Simulation summary

- Sc-doped wurtzite Zn0.67Mg0.33O with Sc on 8.33% of cation sites and charge-compensating vacancies on 4.17% of cation sites, zero stress, single Zn26Mg16Sc4O48 SQS, monodomain state: PBEsol (remark: not checked against measurements) e31 -0.44 C m⁻², e15 -0.33 C m⁻², effective thin-film piezoelectric coefficient e31,f -2.19 C m⁻²
- polar orthorhombic ZrO2 (space group 29) with cation-site Ca at 6.25% and compensating O vacancies on 3.12% of the O sublattice, (001) film with εxx = εyy = +2% in the film plane, one quasirandom Zr30Ca2O62 supercell, monodomain, index 1 for the long axis, index 3 for the polarization direction relative to fluorite: PBEsol (remark: not checked against measurements; the polar phase is strongly distorted) e31 -0.45 C m⁻², e32 -2.84 C m⁻², e15 -0.10 C m⁻², e24 1.07 C m⁻²